Calculated properties

Compound & System & Functional & Remark & Result \\
\hline
Mg-substituted wurtzite ZnS (4.17% cation-site substitution) & no applied stress, one SQS realization with cell contents Zn₄₆Mg₂S₄₈, uniformly poled (one domain) & DFT-LDA & not checked against measurements & C11 134 GPa; C12 65 GPa; C13 51 GPa; C33 159 GPa; C44 30 GPa \\
polar orthorhombic (Pca21) Hf0.5Zr0.5O2 with K on 6.25% of the cation sites and compensating vacancies on 4.69% of the O sites & stress-free, one quasi-random Hf15Zr15K2O61 cell, single domain, axis 1 the long one and 3 along the polarization as counted from fluorite & r²SCAN+rVV10 & not checked against measurements; a more distorted form of the stress-free polar phase is lower & C11 352 GPa; C22 324 GPa; C33 331 GPa; C23 112 GPa; C13 110 GPa; C12 135 GPa \\
Zr-substituted wurtzite ZnO (cation-site fraction 4.17%) with compensating cation vacancies (cation-site fraction 4.17%) & no applied stress, one SQS realization with cell contents Zn₄₄Zr₂O₄₈, uniformly poled (one domain) & HSE06 hybrid DFT & not checked against measurements & C11 187 GPa; C12 105 GPa; C13 90 GPa; C33 153 GPa; C44 39 GPa \\
La-substituted wurtzite Zn₀.₆₇Mg₀.₃₃O (cation-site fraction 4.17%) with compensating cation vacancies (cation-site fraction 2.08%) & no applied stress, one SQS realization with cell contents Zn₂₉Mg₁₆La₂O₄₈, uniformly poled (one domain) & HSE06 hybrid DFT & not checked against measurements & C11 185 GPa; C12 102 GPa; C13 89 GPa; C33 170 GPa; C44 44 GPa \\
polar orthorhombic (Pca21) HfO₂ with Lu on 6.25% of the cation sites and compensating vacancies on 1.56% of the O sites & film orientation (111), biaxial strain 0%, alloy model: one Hf₃₀Lu₂O₆₃ SQS, domain state: single, tensor axes: 1 = long axis, 3 = P direction from the fluorite reference & r2SCAN meta-GGA & not checked against measurements & C11 373 GPa; C22 400 GPa; C33 401 GPa; C23 131 GPa; C13 111 GPa; C12 145 GPa \\
wurtzite ZnO with Li on 16.7% of the cation sites and Ga on 16.7% of the cation sites & stress-free, one quasi-random Zn32Li8Ga8O48 cell, single domain & r2SCAN meta-GGA & not checked against measurements & C11 179 GPa; C12 97 GPa; C13 85 GPa; C33 179 GPa; C44 39 GPa \\
polar orthorhombic HfO₂ (No. 29) with Y on 12.5% of cation sites, filling adjacent cation planes perpendicular to the b axis one after another, and compensating vacancies on 3.12% of O sites & σ = 0, Hf₂₈Y₄O₆₂ simulation cell, monodomain, direction 1 = longest axis, direction 3 = +P defined from the fluorite structure & DFT (PBEsol) & not checked against measurements & C11 349 GPa; C22 372 GPa; C33 372 GPa; C23 124 GPa; C13 110 GPa; C12 137 GPa \\
polar orthorhombic (Pca21) HfO₂ with Tm on 6.25% of the cation sites and compensating vacancies on 1.56% of the O sites & stress-free, one Hf₃₀Tm₂O₆₃ SQS, monodomain, 1 = long axis, 3 = polarization direction with fluorite as the nonpolar reference & r²SCAN+rVV10 & not checked against measurements & C11 392 GPa; C22 400 GPa; C33 395 GPa; C23 131 GPa; C13 120 GPa; C12 155 GPa \\
polar orthorhombic Pca21 phase of Hf₀.₅Zr₀.₅O₂ with sulfur on 1.56% of the anion sites & stress-free, one Hf₁₆Zr₁₆O₆₃S SQS, monodomain, 1 = long axis, 3 = polarization direction with fluorite as the nonpolar reference & r²SCAN+rVV10 & not checked against measurements & C11 387 GPa; C22 389 GPa; C33 372 GPa; C23 128 GPa; C13 111 GPa; C12 154 GPa \\
wurtzite GaN alloyed with Ca and Sn at 4.17% and 4.17% of the cation sites, respectively & no applied stress, one SQS realization with cell contents Ga₄₄Ca₂Sn₂N₄₈, uniformly poled (one domain) & r²SCAN+rVV10 & not checked against measurements & C11 335 GPa; C12 132 GPa; C13 102 GPa; C33 360 GPa; C44 88 GPa \\
Al-substituted wurtzite ZnO (cation-site fraction 4.17%) with compensating cation vacancies (cation-site fraction 2.08%) & no applied stress, one SQS realization with cell contents Zn₄₅Al₂O₄₈, uniformly poled (one domain) & DFT-LDA & not checked against measurements & C11 210 GPa; C12 129 GPa; C13 114 GPa; C33 223 GPa; C44 37 GPa \\
wurtzite GaN with Ca on 16.7% of the cation sites and Zr on 16.7% of the cation sites & (0001) film at -2% biaxial strain, one quasi-random Ga32Ca8Zr8N48 cell, single domain & r²SCAN+rVV10 & not checked against measurements & C11 249 GPa; C12 132 GPa; C13 120 GPa; C33 257 GPa; C44 53 GPa \\
wurtzite GaN with Ca on 16.7% of the cation sites and Si on 16.7% of the cation sites & (0001) film at 0% biaxial strain, one quasi-random Ga32Ca8Si8N48 cell, single domain & DFT (PBEsol) & not checked against measurements & C11 267 GPa; C12 118 GPa; C13 96 GPa; C33 273 GPa; C44 72 GPa \\
wz-AlN containing Mg and Zr at overall cation-site fractions of 25% and 25%, with both dopants limited to every other (0001) cation layer & monodomain state, Al₂₄Mg₁₂Zr₁₂N₄₈ cell at its equilibrium lattice parameters & DFT-LDA & not checked against measurements & C11 265 GPa; C12 125 GPa; C13 122 GPa; C33 179 GPa; C44 70 GPa \\
polar orthorhombic HfO₂ (space group Pca2_1) with 6.25% of the cations replaced by Al and 3.12% of the anions replaced by H & stress-free, one Hf₃₀Al₂O₆₂H₂ SQS, monodomain, 1 = long axis, 3 = polarization direction with fluorite as the nonpolar reference & HSE06 hybrid DFT & not checked against measurements & C11 344 GPa; C22 401 GPa; C33 390 GPa; C23 129 GPa; C13 97 GPa; C12 132 GPa \\
Zn-substituted wurtzite BeO (25% cation-site substitution) & no applied stress, one SQS realization with cell contents Be₃₆Zn₁₂O₄₈, uniformly poled (one domain) & DFT-LDA & not checked against measurements & C11 361 GPa; C12 139 GPa; C13 117 GPa; C33 392 GPa; C44 100 GPa \\